First-principles data

When a (010) slab of NiCu5 (space group C2/m, #12) (t_film = 7.2 Å) is calculated with r²SCAN, the vacuum work function is 4.58 eV.
When TiSnS4 (space group C2/m, #12) is calculated with rev-vdW-DF2, the near-Fermi-level density of states (DOS, window half-width ≈ 0.4 eV) is 0.239 states/eV per atom.
We ran GGA-PBEsol on HfVO4 (space group Cmmm, #65) and found that its near-Fermi-level density of states (DOS, window half-width ≈ 0.2 eV) is 0.583 states/eV per atom, its spin polarization around the Fermi energy is 99.99 % and its largest local magnetic moment (spin contribution) is 1.017 μ_B.
We ran r²SCAN on a (010) slab of Al2B2N3P (space group Cm, #8) (t_film = 5.4 Å) and found that its CBM depth below vacuum is 2.78 eV.
We ran GGA-PBEsol on a (001) slab of Ni3Al4 (space group C2/m, #12) (t_film = 9.1 Å) and found that its vacuum work function is 4.51 eV.
We ran GGA-PBE on Bi2SbAs3 (space group Cm, #8) and found that its near-Fermi-level density of states (DOS, window half-width ≈ 0.4 eV) is 0.202 states/eV per atom and its alloy formation enthalpy from the C2/m parent compounds SbAs and BiAs is 1.388 meV per atom.
When MgPbSeTe (space group R3m) is calculated with r²SCAN, the lattice parameter a is 4.243 Å, the length of lattice vector c is 21.32 Å, the crystallographic density D_x is 6.563 g/cm3, the nearest-neighbor distance averaged over all atoms is 2.937 Å and the closest atom–atom distance is 2.777 Å.
We ran r2SCAN+rVV10 on a two-dimensional structure of In4Se3S (space group Pm, #6) (2 layers thick) and found that its CBM effective mass is 0.19 m_0.
We ran r²SCAN on a N-for-O substitution (2-fold site) in PbCaTa2O6 (space group I-42m, #121) (8.33% N doping) and found that its near-Fermi-level density of states (DOS, window half-width ≈ 0.4 eV) is 0.299 states/eV per atom.
We ran PW91 on a (110) slab of ZB InP (t_film = 8.3 Å) and found that its CBM depth below vacuum is 3.96 eV. Experiment gives the (110) surface of InP (F-43m) an electron affinity of 4.38 eV (single crystal, (110) face, photoelectric threshold minus gap).
We ran PET-OMat-S (machine-learned potential) on a Zr-for-Hf substitution in HfPtSe3Te (space group P3m1, #156) (1 in every 4 substituted) (remark: doubtful: it includes the strain energy of another functional's geometry) and found that its ΔE_sub is -0.05 eV.
We ran DFT-LDA on the (100) surface of MgAlB4 (space group Immm) (6.1 Å film) (remark: doubtful: it includes the strain energy of another functional's geometry) and found that its surface energy σ is 2.77 J m⁻².
When a neutral O vacancy (next to 1 W) in WMoO6 (space group P4mm, #99) (32 atoms per supercell) is calculated with GGA-PBEsol (remark: doubtful), the total magnetic moment per cell is 0.430 μ_B and the largest local magnetic moment (spin contribution) is 0.028 μ_B.
We ran GGA-PBE on LiNiO6I (space group P312, #149) and found that its cell volume per atom is 11.5 Å3/atom.
When a (010) slab of PdNiSi2 (space group Pmc21, #26) (t_film = 11.7 Å) is calculated with GGA-PBEsol, the near-Fermi-level density of states (DOS, window half-width ≈ 0.2 eV) is 0.456 states/eV per atom.
When a neutral Pb vacancy in PbCdSeTe (space group R3m, #160) (relative to the pure elements, supercell of 28 atoms) is calculated with r²SCAN, the E_form is 1.96 eV.